Simulation summary

Within r²SCAN, Vac_Ir migration in fcc iridium (path: a nearest-neighbour hop) (remark: the same calculation in PBEsol missed its lab check) is found to have a ΔV_m (> 0 if the migration barrier rises under compression) of 3.5 Å^3, a rate of change of the diffusion barrier with equibiaxial tensile strain in the (111) plane, lowest value over orientations of -165 meV/%, a dE_m/dε for in-plane biaxial strain, (111) plane (ε > 0 in tension, max. over orientations) of -84 meV/%, a lowest (signed) strain coefficient of the migration energy among orientations, under uniaxial tension along [100] of -195 meV/% and an upper limit over orientations of the slope of hopping barrier versus tensile strain, uniaxial loading along [100] of 43 meV/%.
the gas-phase DEA reaction SnCl3(NC4H8) + e⁻ → SnCl2(NC4H8) + Cl⁻ (ligand: pyrrolidino) was studied in ωB97M-V//ωB97X-D3(BJ) (remark: not checked against measurements), where its thermochemical threshold at 0 K equals -0.42 eV.
the polar orthorhombic Pca2_1 phase of HfO2 with 12.5% of its cations replaced by Y clustered on neighbouring sites and 3.12% of its O sites vacant for charge compensation (stress-free, Hf28Y4O62 cell, single domain, axis 1 the long one and 3 along the polarization as counted from fluorite) was studied in r²SCAN (remark: not checked against measurements), where its C11 equals 318 GPa, its C22 equals 398 GPa, its C33 equals 388 GPa, its C23 equals 139 GPa, its C13 equals 93 GPa and its C12 equals 144 GPa.
Within r2SCAN-D4//ωB97X-D3(BJ), the gas-phase ligand exchange CuCl + SiH3N(CH3)2 → Cu(N(CH3)2) + SiH3Cl (remark: not checked against measurements) is found to have a heat of reaction ΔH at 298 K of 86.2 kJ mol⁻¹.
ZrO2:(Ga,Nb) in the polar Pca2₁ phase, on 3.12% and 3.12% of cation sites respectively (stress-free, one quasi-random Zr30GaNbO64 cell, uniform polarization reversal with the polar and spacer layers swapping roles) was studied in r2SCAN+rVV10, where its average anion displacement during polarization switching, measured against the cations equals 0.546 Å and its average effective charge carried by an anion during switching equals -1.97 e.
the PtSi(011) surface reaction cyclo[CH2CHCHCHCHCHCHCH]* → cyclo[CCH2CHCHCHCHCHCH]* + H* (silicon termination, unit cell with b < a < c) was studied in harmonic transition-state theory on r2SCAN+rVV10//rev-vdW-DF2 (remark: the same calculation in rev-vdW-DF2 missed its lab check on barriers), where its log10 k_fwd (s⁻¹) at 200 °C equals 2.9, its log10 k_fwd (s⁻¹) at 300 °C equals 4.8, its log10 k_fwd (s⁻¹) at 400 °C equals 6.2 and its log10 of the reverse rate coefficient in s⁻¹ per surface site at 300 °C, for unit coverages of the reacting species equals -0.2.
Within B3LYP-D4/C-PCM with no outer waters, the monocation [Ni(C6H8N3O2)(H2O)3]⁺ in water solution (octahedral, triplet, ligand bound by 1 amine N, 1 carboxyl O and 1 ring N, protonated at ring N; ligand, in any protonation state: L-histidinate) is found to have a bond length r(O-H) at the H bearing the most positive charge of 0.971 Å, a ZPVE of 592.8 kJ mol⁻¹ and a CN of Ni of 6.
Within r²SCAN, an O atom (bonded to 3 In and 1 Zn; 3.71 Å from the defect) at an O vacancy (charge +2; the missing O was bonded to 4 In; nearest metals In at 2.4 Å, In at 2.4 Å, In at 2.5 Å, In at 2.7 Å and Zn at 3.0 Å) in amorphous ternary oxide containing indium and zinc in a mole ratio of 1 to 2 (remark: not checked against measurements; a learned potential made the glass; the structure isn't a minimum in HSE06; without the cell's charged background, about 0.2 eV higher per unit of positive charge; with the core hole its sign may differ) is found to have an O 1s binding energy shift in the initial-state approximation, relative to the O mean in the pristine film of 0.01 eV and an initial-state O 1s core-level shift (CLS) from the same atom's binding energy in the pristine structure of -0.01 eV.
the reaction Ti(N(CH3)2)2Cl2(g) + 2 SiH3CH3(g) → TiSi2(s) + 2 CH3NCH2(g) + 2 H2(g) + 2 CH4(g) + 2 HCl(g) was studied in optB88-vdW//rev-vdW-DF2 (remark: this method missed its lab check, putting depositions too far uphill), where its ΔE_elec of reaction equals 4.18 eV, its thermodynamic driving force as ΔG of reaction at 200 °C, each gas at 1 bar equals 1.01 eV, its thermodynamic driving force as ΔG of reaction at 300 °C, each gas at 1 bar equals 0.42 eV and its thermodynamic driving force as ΔG of reaction at 400 °C, each gas at 1 bar equals -0.17 eV.
Within HSE06 on r2SCAN+rVV10 geometries, the antipolar Pbca polymorph of Hf0.5Zr0.5O2 co-substituted with lanthanum (6.25% of metal sites) and gallium (6.25% of metal sites) and compensated by oxygen vacancies (3.12% of oxygen sites) (stress-free, one quasi-random Hf14Zr14La2Ga2O62 cell) (remark: not checked against measurements) is found to have a calculated bandgap energy (counting any defect levels) of 5.3 eV.
gaseous SnH2Me (name: dihydrido(methyl)tin) was studied in ωB97M-V//ωB97X-D3(BJ), where its Sn 5p contribution to the hole orbital after ionisation without geometry relaxation equals 69 %, its Sn 5s contribution to the hole orbital after ionisation without geometry relaxation equals 12 %, its H 1s contribution to the hole orbital after ionisation without geometry relaxation equals 10 %, its C 2p contribution to the hole orbital after ionisation without geometry relaxation equals 5 % and its root-mean-square (RMS) radius of the orbital from which the electron is removed in vertical ionization equals 1.8 Å.
Within ωB97M-V//PBE0-D3(BJ), the gas-phase reaction Al(Me-amd)(CH3)2 → Al(Me-amd) + C2H6 (Me-amd: N,N'-dimethylacetamidinate) (remark: not checked against measurements) is found to have a ΔH_rxn at 298 K of 181.5 kJ mol⁻¹.
2H-MoSe2 (P63/mmc) substitutionally doped with niobium to 5.0×10²⁰ cm⁻³ (3.12% of the molybdenum sites) (bulk layered crystal, periodic array of neutral dopants, at the undoped r2SCAN+rVV10 lattice, site symmetry -6m2) was studied in r2SCAN+rVV10 (remark: not checked against measurements), where its average Nb nearest-neighbor distance equals 2.568 Å, its off-site displacement of the niobium atom equals 0.00 Å and its average first-shell distance around the replaced atom in the undoped lattice equals 2.530 Å.
Within rev-vdW-DF2, the reaction CCO* → CO* + C* on W(110) (remark: not checked against measurements) is found to have an energy of reaction with all species adsorbed separately of -0.27 eV.
Within ωB97M-V/C-PCM//B3LYP-D4, H3PO4-promoted aqueous hydrolysis of the Si–H bond in a Si(SiH3)3-H cluster representing silicon (3 further explicit waters, etchant at 1 mol/L, direct path with no adduct) (remark: this method missed its lab check; the change with temperature is unreliable) is found to have a decadic logarithm of the Eyring–Polanyi rate per bond in s⁻¹ at 80 °C with etchant at 1 mol dm⁻³ of -12.1 and a decadic logarithm of the Eyring–Polanyi rate per bond in s⁻¹ at 160 °C with etchant at 1 mol dm⁻³ of -9.4.
Within ωB97M-V//ωB97X-D3(BJ), the gas-phase reaction Hf(CH3O)(MeCp)2(CH3) + C6H5OH → Hf(OC6H5)(CH3O)(MeCp)2 + CH4 (second reactant: a molecular model of a phenolic hydroxyl; surface modeled: an oxidised carbon mask, or a resist) is found to have a κ_Eckart (highest TS, 100 °C) of 1.8, a κ_Eckart (highest TS, 200 °C) of 1.5, a κ_Eckart (highest TS, 300 °C) of 1.3 and a κ_Eckart (highest TS, 400 °C) of 1.2.